Computed values

crystal, symmetry, case, method, result
alpha-Al2O3, R-3c, "Ag on Al's site, charge -1, spin 1/2, about C1 symmetry, nucleus: O with 3 Al at 1.77 to 1.89 Å and 1 Ag at 2.10 Å, 2.1 Å from the atom with the most spin", HSE06, a_iso(¹⁷O) -7.52 MHz; anisotropic ¹⁷O hyperfine coupling constant b (A∥ = a + 2b) -5.30 MHz; ¹⁷O NQCC 2.07 MHz; electric field gradient asymmetry parameter 0.65; site spin magnetisation (Voronoi-cell integration) 0.025 electrons; s-orbital spin population in the atom's PAW sphere 0.001 electrons
monoclinic hafnia, -, "Mg_Hf–C_O complex, charge +1, spin 1/2, on the O site with 3 Hf at a mean 2.08 Å, about C1 symmetry, nucleus: O with 4 Hf at 2.12 to 2.27 Å and 1 O at 2.42 Å, 2.47 Å from the atom with the most spin", DD-PBE0 on HSE06 geometries, a_iso(¹⁷O) -9.54 MHz; anisotropic ¹⁷O hyperfine coupling constant b (A∥ = a + 2b) -2.93 MHz; ¹⁷O NQCC -0.99 MHz; site spin magnetisation (Voronoi-cell integration) 0.021 electrons